First-principles data

[HSE06] cubic Y₂O₃, Zr–vacancy defect pair (ZrY–VO), charge 0, spin 1/2, on the Y site with 6 O at a mean 2.28 Å, about C1 symmetry, nucleus: Y with 5 O at 2.23 to 2.32 Å, 4.3 Å from the atom with the most spin (remark: the isotropic part lacks core polarization): isotropic hyperfine constant a of yttrium-89 = -35.3 MHz, anisotropic ⁸⁹Y hyperfine parameter b (A∥ = a + 2b) = -3.81 MHz